DFT results

Q: What does rev-vdW-DF2 give for solid Al2(C7H16NO)2(tBu)4 (C7H16NO has SMILES CC(C)(C)NCCC[O-]) (molecular crystal, space group C2/c, 4 formula units per primitive cell, hypothetical packing copied from the Ga analogue, an ordered model of a disordered crystal)?
A: The mean bond length ⟨d(Al–O)⟩ is 1.875 angstrom, the mean bond length ⟨d(Al–C)⟩ is 2.019 angstrom, the min. intermol. H-H dist. is 2.22 angstrom, the nearest C–H distance between neighboring molecules is 2.81 angstrom and the min. intermol. C-C dist. is 3.56 angstrom.